DFT results

formula & space group & method & magnetic moment [Bohr magnetons per atom] \\
\hline
orthorhombic CsAuTe & #63 & r²SCAN & 0.00 \\
Sr2CuSi3 & P6/mmm & r²SCAN & 0.00 \\